Computed values

| Formula | Space group | Case | Method | Remark | Result |
|---|---|---|---|---|---|
| bare, unpassivated (110) NiAl | - | O atom (in C3NiO3; bonded to C; O-C 1.17 Å; one of 2 alike) of reacted Ni(CO)4 (split into C3NiO3 (on Al and Ni) and CO (on Ni)), adsorption density 1.08 nm⁻² | r2SCAN ΔSCF on r2SCAN+rVV10 geometries | not checked against measurements; other products may be lower | core-level O 1s binding-energy shift (relative to O bonded to C in gaseous Ni(CO)4, after adding the adsorbate-free surface's work function) -4.10 eV; initial-state part of the O 1s shift (relative to O bonded to C in gaseous Ni(CO)4, after adding the adsorbate-free surface's work function) -0.90 eV; final-state (screening) part of the O 1s shift (relative to O bonded to C in gaseous Ni(CO)4, after adding the adsorbate-free surface's work function) -3.20 eV |
| In-Zn-O in the amorphous phase (In:Zn at. ratio 1:1) | - | hydroxyl's H at interstitial H (charge +1) | r2SCAN | such values missed their lab check, which had only other elements; a learned potential made the glass; some sites aren't minima in HSE06; most sites include a lasting rearrangement of the glass | size of the quadrupole coupling C_Q of ²H (mean over 15 sites) 0.210 MHz; size of the quadrupole coupling C_Q of ²H (lowest of 15 sites) 0.087 MHz; size of the quadrupole coupling C_Q of ²H (highest of 15 sites) 0.295 MHz; scatter (1σ) of the size of the quadrupole coupling C_Q of ²H (over 15 sites) 0.070 MHz; size of the quadrupole coupling C_Q of ²H (mean over the 5 sites where its O is bonded to 2 In and 1 Zn) 0.186 MHz; size of the quadrupole coupling C_Q of ²H (mean over the 4 sites where its O is bonded to 3 In) 0.220 MHz |
| amorphous SiO$_{2}$ surface at a coverage of 4.1 OH per nm² | - | N atom (in C7H11NZr; bonded to 2 C and Zr; accepting an H bond from O) of the adsorbed product of the step O-H* + O-Zr(C5H5)(NMe2)2* → (O)2Zr(C5H5)(NMe2)* + HNMe2 (earlier: ZrCp(NMe2)3 binds at O-H and loses NMe2 as HNMe2), adsorption density 0.69 nm⁻² | r2SCAN ΔSCF on r2SCAN+rVV10 geometries | its lab check passed, but had no case like this; one small patch, and a learned potential made the glass; the surface is metastable, as it has a lower form; the product may have lower forms | core-level N 1s binding energy (from the vacuum level of the adsorbate-free surface, calibrated to one measured line) 403.85 eV |
| In-Zn-O in the amorphous phase (In:Zn at. ratio 1:3) | - | O atom (neighbours Zn at 1.90 Å (which has 3 O), Zn at 1.96 Å (4 O), Zn at 1.97 Å (4 O), Zn at 2.19 Å (5 O); 3.84 Å from the defect) at an O vacancy holding one H (charge 0; as H on metal; the missing O was bonded to 2 In and 2 Zn; nearest metals Zn at 2.0 Å, In at 2.1 Å, In at 2.4 Å, Zn at 3.0 Å and Zn at 3.1 Å) | HSE06 on r2SCAN geometries | not checked against measurements; a learned potential made the glass; this form is never the stable one in HSE06 | isotropic ¹⁷O hyperfine coupling -31.8 MHz; principal ¹⁷O hyperfine value (smallest in size) -20.3 MHz; principal ¹⁷O hyperfine value (middle in size) -20.6 MHz; principal ¹⁷O hyperfine value (largest in size) -54.6 MHz |
| near-interface C_Si in SiO$_{2}$/4H-SiC (polar faces) | - | 0.8 Å into the 4H-SiC from interface 1, the Si face, (0001), of 4H-SiC against SiO2, at a site bonded to 3 C + 1 O, Fermi level at the VBM of 4H-SiC, against graphite and Si | HISS | one site in one model; includes a wider rearrangement of the stack; its depth differs with its charge; not checked against measurements | formation energy (charge +1) 4.56 eV |
| a-Al$_{2}$O$_{3}$ with a surface OH coverage of 7.2 per nm² | - | reaction [C2H5O]* + HfCl4 → Cl* + [C2H5O]HfCl3 at a full inhibitor layer of ethanol (bound by EtOH + OH* → C2H5O* + H2O; 5.4 per nm²), simulation cell cross-section 1.11 nm² | optB88-vdW//r2SCAN+rVV10 | not checked against measurements; one patch of a glass that a learned potential made; the slab has a lower form | reaction energy (from the separated reactants to the separated products) -0.26 eV |
| silicon (Si) | - | substitutional Ge atom (Ge$_{\mathrm{Si}}$), charge-neutral | PBEsol | - | distance from Ge to Si (the 4 nearest Si) 2.39 Å; stretching force constant between Ge and Si (the 4 nearest Si) 7.6 eV/Å² |
| gas-phase ion-pair formation e⁻ + WCl5(OMe2) → WCl4(OMe2)⁺ + Cl⁻ + e⁻ | - | - | r2SCAN-D4//ωB97X-D3(BJ) | not checked against measurements | thermochemical threshold energy at 0 K 6.62 eV |
| surface reaction CHCHCCHO_ads → CHCHCCO_ads + H_ads on single-crystal Cu(111) | - | - | optB88-vdW//rev-vdW-DF2 | the same calculation in rev-vdW-DF2 missed its lab check | activation barrier from the adsorbed reactant 1.05 eV |
| HF-induced splitting of GeH$_{2}$(SiH$_{3}$)-SiH$_{3}$ (SiGe model cluster) at its Ge–Si bond with H$_{3}$O⁺ as co-reactant under aqueous conditions | - | microsolvated by 3 additional H2O, c(preassociated etchant) = 1 mol/L, direct path without an adduct | ωB97M-V/SMD//B3LYP-D4 | this method missed its lab check; ωB97M-V's barriers for Ge and SiGe are far above those from measured etch rates | Gibbs energy barrier at 25 °C (largest rise from the reactants or any minimum reached first) 239.2 kJ/mol; log10 of the Eyring rate per bond in s⁻¹ (25 °C, 1 mol/L of preassociated etchant) -29.1 |
| wurtzite cadmium sulfide | P6$_{3}$mc | F at an interstitial site (F$_{\mathrm{i}}$), μ$_{i}$ = μ$_{i}$(pure element) for every species | rev-vdW-DF2 with HSE06 band edges | a lower state may be missing; not checked against measurements | formation energy with Fermi level in mid gap -1.88 eV; most stable charge with Fermi level in mid gap -1 e |
| the aqueous cleavage of the Si-N bond of SiF2-NH in the ring SiF2NH(SiH2NH)2 (a cluster model of silicon nitride) by OH⁻ | - | 3 further explicit waters, etchant at 1 mol/L, associative path | ωB97M-V/SMD//B3LYP-D4 | this method missed its lab check; the change with temperature is unreliable; ωB97M-V's Si-N barriers are far below those from measured etch rates | Gibbs energy barrier at 80 °C (largest rise from the reactants or any minimum reached first) 64.8 kJ/mol; log10 of the Eyring rate per bond in s⁻¹ (80 °C, 1 mol/L of etchant) 3.3 |
| clean C54-TiSi$_{2}$(001) | - | C atom (bonded to O and Co, and to 2 Si and Ti of the surface) of intact adsorbed CoCp(CO)2, adsorption density 0.64 nm⁻² | r2SCAN ΔSCF on r2SCAN+rVV10 geometries | its lab check passed, but had no case like this; the thin slab distorts; the surface is metastable, as it has a lower form; at best metastable, as a reacted form is lower; a bond of the surface opens | core-level C 1s binding energy (from the Fermi level, calibrated to one measured line) 284.20 eV |
| gas-phase ion-pair formation e⁻ + Ni(CO)2(PMe3) → Ni(CO)2⁻ + PMe3⁺ + e⁻ | - | - | r2SCAN-D4//ωB97X-D3(BJ) | not checked against measurements; the double hybrid and the other functionals disagree | thermochemical threshold energy at 0 K 8.51 eV |
| unmodified ruthenium (0001) | - | ordered monolayer of the thiol C7H8S (R-SH → RS* + ½ H2, R = benzyl), molecular coverage 3.17 nm⁻², 1 per periodic cell | BEEF-vdW on rev-vdW-DF2 geometries | not checked against measurements | reaction energy per molecule (from the uncoated surface and the gas, negative if favourable) -2.06 eV; work function of the uncoated surface 5.23 eV |
| gas-phase reaction Ir(iPr-amd)(chd) + NH3 → Ir(NH2)(chd) + HiPr-amd | - | chd: 1,3-cyclohexadiene, iPr-amd: N,N'-diisopropylacetamidinato | PBE0-D3(BJ) | not checked against measurements | reaction enthalpy at 298 K 94.8 kJ/mol; reaction entropy at 298 K and 1 bar 48 J/(mol K) |